Calculations on Fe₂Ir₅Ru₂ [C2/m] with r²SCAN + spin-orbit coupling yield a magnetocrystalline anisotropy K of 1.65 MJ/m³ and a magnetic anisotropy energy (MAE) of 0.63 meV per magnetic atom.

With r²SCAN + spin-orbit coupling, we obtain for CoGa₂MnRh₂Ti₂ [P4̄m2] a magnetocrystalline anisotropy K of -0.34 MJ/m³ and a magnetic anisotropy energy (MAE) of -0.12 meV per magnetic atom.

Calculations on FeNi₂Rh₅ [I4/mmm] with r²SCAN + spin-orbit coupling yield a magnetocrystalline anisotropy K of 0.59 MJ/m³, a magnetic anisotropy energy (MAE) of 0.13 meV per magnetic atom, a magnetocrystalline anisotropy field μ₀H_A of 1.9 T, a κ (magnetic hardness) of 1.07 and a theoretical maximum energy product of 128 kJ/m³.

With r²SCAN + spin-orbit coupling, we obtain for CrIn₅Zr [P4/mmm] a magnetocrystalline anisotropy K of 0.24 MJ/m³ and a magnetic anisotropy energy (MAE) of 0.24 meV per magnetic atom.

With r²SCAN + spin-orbit coupling, we obtain for MnO₈P₂Zn₂ [P1̄] a magnetocrystalline anisotropy K of 0.0069 MJ/m³ and a magnetic anisotropy energy (MAE) of 0.0064 meV per magnetic atom.

With r²SCAN + spin-orbit coupling, we obtain for BCoMn [Pmma] a magnetocrystalline anisotropy K of 0.35 MJ/m³, a magnetic anisotropy energy (MAE) of 0.031 meV per magnetic atom, a magnetocrystalline anisotropy field μ₀H_A of 0.54 T, a κ (magnetic hardness) of 0.40 and a theoretical maximum energy product of 478 kJ/m³.

With r²SCAN + spin-orbit coupling, we obtain for Mn2VGa [P4/mmm] a magnetocrystalline anisotropy K of 0.0030 MJ/m³ and a magnetic anisotropy energy (MAE) of 0.0003 meV per magnetic atom.

Experimentally, Fe2O3 (gamma) has a magnetic anisotropy constant of -0.00464 MJ/m³. With r²SCAN + spin-orbit coupling, we obtain for Fe₂O₃ (iron(III) oxide) [Pna2₁] a magnetocrystalline anisotropy K of 0.15 MJ/m³ and a magnetic anisotropy energy (MAE) of 0.025 meV per magnetic atom.

Calculations on V3Cr2Au [P4/mmm] with r²SCAN + spin-orbit coupling yield a magnetocrystalline anisotropy K of -0.39 MJ/m³ and a magnetic anisotropy energy (MAE) of -0.041 meV per magnetic atom.

Calculations on FeRh₆Ti [P4/mmm] with r²SCAN + spin-orbit coupling yield a magnetocrystalline anisotropy K of 0.060 MJ/m³ and a magnetic anisotropy energy (MAE) of 0.041 meV per magnetic atom.

With r²SCAN + spin-orbit coupling, we obtain for Te₄TiY₂ [C2/m] a magnetocrystalline anisotropy K of 0.088 MJ/m³ and a magnetic anisotropy energy (MAE) of 0.12 meV per magnetic atom.

Calculations on As₂MnZr₆ [P6̄2m] with r²SCAN + spin-orbit coupling yield a magnetocrystalline anisotropy K of 0.13 MJ/m³ and a magnetic anisotropy energy (MAE) of 0.14 meV per magnetic atom.

With r²SCAN + spin-orbit coupling, we obtain for CoGaLaN [P4/nmm] a magnetocrystalline anisotropy K of 0.052 MJ/m³ and a magnetic anisotropy energy (MAE) of 0.021 meV per magnetic atom.

With r²SCAN + spin-orbit coupling, we obtain for AsMnRh [P6̄2m] a magnetocrystalline anisotropy K of -1.13 MJ/m³ and a magnetic anisotropy energy (MAE) of -0.32 meV per magnetic atom.

With r²SCAN + spin-orbit coupling, we obtain for Ti2Co3Sn [P-3m1] a magnetocrystalline anisotropy K of 0.0095 MJ/m³, a magnetic anisotropy energy (MAE) of 0.0016 meV per magnetic atom, a magnetocrystalline anisotropy field μ₀H_A of 0.057 T, a κ (magnetic hardness) of 0.26 and a theoretical maximum energy product of 17 kJ/m³.

With r²SCAN + spin-orbit coupling, we obtain for Co₄TaTi₃ [R3̄m] a magnetocrystalline anisotropy K of 0.70 MJ/m³, a magnetic anisotropy energy (MAE) of 0.12 meV per magnetic atom, a magnetocrystalline anisotropy field μ₀H_A of 3.6 T, a κ (magnetic hardness) of 1.91 and a theoretical maximum energy product of 48 kJ/m³.